Simulation summary

formula	space group	case	functional	remark	result
SnAgSb	F4̄3m	neutral Hᵢ defect, supercell size: 24 atoms	DFT (PBEsol)	-	calculated gap between filled and empty levels 0.000 eV
Bi₄Sb₂Se₃Te₆	P3m1	neutral Va_{Bi} defect (site 2 of 4), supercell size: 45 atoms	r2SCAN+D3(BJ)	doubtful: the moment doesn't fit the electron count, so bands are partly filled on this k-mesh	calculated gap between filled and empty levels 0.000 eV
AlGa₅InSb₇	Cm	Se_{Sb} defect (site 4 of 7), 1 out of 21	HSE06 hybrid DFT	-	calculated gap between filled and empty levels 0.000 eV
AlCu₂BS₄	I4̄	Sn_{Al} defect, 1 out of 4	HSE06 hybrid DFT	-	calculated gap between filled and empty levels 0.000 eV
Ga₆P₂As₃Sb	Pm	Pb_{Ga} defect (next to 1 As and 3 P), 1 out of 12	HSE06 hybrid DFT	-	calculated gap between filled and empty levels 0.000 eV
ordered Sn₀.₁Ge₀.₁Si₀.₈	P1	neutral Va_{Si} defect (site 2 of 8), supercell size: 30 atoms	TM	-	calculated gap between filled and empty levels 0.000 eV
NiPtSr₂O₆	R3̄	neutral Va_{Sr} defect, supercell size: 40 atoms	r2SCAN meta-GGA	-	calculated gap between filled and empty levels 0.000 eV
Zn₄CsP₃	P4/mmm	Ba_{Cs} defect, 1 out of 4	DFT (PBEsol)	-	calculated gap between filled and empty levels 0.000 eV
PtSrBa	F4̄3m	-	GAM	-	calculated gap between filled and empty levels 0.000 eV
Mo4SSe2Te5	P3m1	neutral F interstitial, 36-atom cell	r2SCAN meta-GGA	-	calculated gap between filled and empty levels 0.000 eV
MoLa₂O₅	I4/m	-	HISS	-	calculated gap between filled and empty levels 1.806 eV; largest spin moment on one atom 0.397 μB
Ga₃In₄Sb₇	Imm2	neutral Va_{Ga} defect (site 3 of 3), supercell size: 28 atoms	r2SCAN meta-GGA	-	calculated gap between filled and empty levels 0.000 eV
PtBaTe	P6₃/mmc	neutral Oᵢ defect, supercell size: 24 atoms	mBJ	-	calculated gap between filled and empty levels 0.000 eV
ordered HfS₀.₂Se₁.₈	P3m1	neutral Oᵢ defect, supercell size: 45 atoms	DFT-LDA	-	calculated gap between filled and empty levels 0.156 eV
GeBi4Se7	P-3m1	Sn substituting for Bi (site 2 of 2), 1 in 12	rev-vdW-DF2	doubtful: the moment doesn't fit the electron count, so bands are partly filled on this k-mesh	calculated gap between filled and empty levels 0.000 eV
TcCoCl₆	P3̄1m	neutral Tcᵢ defect, supercell size: 24 atoms	rVV10	-	calculated gap between filled and empty levels 0.096 eV
Ga₇AsSb₆	Imm2	neutral As_{Sb} defect (site 2 of 3), supercell size: 28 atoms	PBEsol+D3(BJ)	-	calculated gap between filled and empty levels 0.000 eV
thortveitite-type Sc2Ge2O7	C2/m	Ir substituting for Ge, 1 in 6	DD-r2SCANH	-	calculated gap between filled and empty levels 3.811 eV; net spin moment of the cell 1 μB; largest spin moment on one atom 0.507 μB
VGdO₄	I4₁/amd	Eu_{Gd} defect, 1 out of 6	HSE06 hybrid DFT	-	calculated gap between filled and empty levels 2.770 eV; net spin moment of the cell 41 μB; largest spin moment on one atom 6.843 μB
In8P3Sb5	Cm	-	HSE06 hybrid DFT	-	calculated gap between filled and empty levels 0.000 eV
K3AuSn4	Pmmn	Bi substituting for Sn (site 2 of 2), 1 in 16	rVV10	-	calculated gap between filled and empty levels 0.000 eV
ordered Sn₀.₃₇₅Si₀.₆₂₅	P4̄m2	neutral Va_{Si} defect (next to 4 Si), supercell size: 32 atoms	MS0	-	calculated gap between filled and empty levels 0.000 eV
KCr5Se8	C2/m	neutral Cr vacancy (site 3 of 3), 28-atom cell	M06-SX	doubtful	calculated gap between filled and empty levels 0.000 eV; net spin moment of the cell 24 μB
SiCl₂	Pnma	neutral Si_{Cl} defect (site 1 of 2), supercell size: 24 atoms	DD-r2SCANH	-	calculated gap between filled and empty levels 2.208 eV; net spin moment of the cell 1 μB; largest spin moment on one atom 0.277 μB